{"compound": "SiMe2Cl2 adsorbed on amorphous Al2O3 with 7.2 OH per nm²", "system": "coverage 0.90 per nm², reacted: split into SiC2H6Cl (on O) and Cl (unbound), 1 Si-Cl bond opened", "method": "r2SCAN+rVV10", "remark": "not checked against measurements; one small patch, and a learned potential made the glass; the surface is metastable, as it has a lower form; other products may be lower", "reactive adsorption energy from the gas (negative if exothermic) [eV]": -1.46}